Simulation summary

Ba2MgMoO6 (Fm-3m, #225)
functional: PBEsol
cell volume per atom: 13.0 A^3/atom

Y3C (Immm, #71)
functional: PET-OMAD-S (machine-learned potential)
cell volume per atom: 24.6 A^3/atom

Ca2Pd6Ga (C2/m, #12)
functional: PET-MAD-S 1.6 (machine-learned potential)
cell volume per atom: 18.1 A^3/atom

MnFe (R-3m)
functional: MEAM (force field)
cell volume per atom: 12.0 A^3/atom